{"formula": "Cu2Ge2AsP3", "sg": "C2", "xc": "r2SCAN", "resistivity times mean free path along worst axis [×10⁻¹⁶ Ω m²]": 16.5}
{"formula": "Sc2ON", "sg": "C2/c", "xc": "r2SCAN", "resistivity times mean free path along worst axis [×10⁻¹⁶ Ω m²]": 14.4}
{"formula": "La2NiRh3Sb4", "sg": "P-4m2", "xc": "r2SCAN", "resistivity times mean free path along worst axis [×10⁻¹⁶ Ω m²]": 26.9}
{"formula": "La2Ni3CuSn4", "sg": "P-4m2", "xc": "r2SCAN", "resistivity times mean free path along worst axis [×10⁻¹⁶ Ω m²]": 19.4}
{"formula": "LaTaVGe2", "sg": "I-4m2", "xc": "r2SCAN", "resistivity times mean free path along worst axis [×10⁻¹⁶ Ω m²]": 52.2}
{"formula": "RhIn3", "sg": "P42/mnm", "xc": "r2SCAN", "resistivity times mean free path along worst axis [×10⁻¹⁶ Ω m²]": 47.4}
{"formula": "Sc3Rh5Pd2P2", "sg": "I4/mmm", "xc": "r2SCAN", "resistivity times mean free path along worst axis [×10⁻¹⁶ Ω m²]": 25.5}
{"formula": "Pd8CuAl2", "sg": "C2/m", "xc": "r2SCAN", "resistivity times mean free path along worst axis [×10⁻¹⁶ Ω m²]": 16.9}